DFT results

## clean (110) facet of GaAs, etch step *AsH + HF(g) → F (on 1 Ga) + *AsH-H (HF splitting its H-F bond; once the site has reacted with 1 HF), 1.35 nm² cell
RPBE//r2SCAN+rVV10 results
remark: not checked against measurements; other bonds change too
energy of the same dissociation from the separated reactants to its lowest product found, which may be bonded otherwise than in the equation: -0.08 eV